{"compound": "rocksalt tantalum carbide", "space_group": "Fm3̄m", "system": "(001) face, t_film = 8.9 Å", "method": "GGA-PBEsol", "DOS near E_F (about ±0.2 eV) [states/eV per atom]": 0.319}
{"compound": "orthorhombic nickel monosilicide (NiSi)", "space_group": "Pmmn", "system": "(001) face, t_film = 14.0 Å", "method": "GGA-PBEsol", "DOS near E_F (about ±0.2 eV) [states/eV per atom]": 0.392}